Computed values

BiCdS$_2$Cl (space group C2/m), (010) facet, 7.9 Å thick film by r²SCAN -> CBM depth below vacuum 4.02 eV